Simulation summary

CaNiCr3O8 (space group R-3m) by PBE+U -> energy of formation -2.1 eV per atom
monoclinic CrTaTe₄ (space group P2/m) by LDA (remark: doubtful: it includes the strain energy of another functional's geometry) -> energy of formation -0.2 eV per atom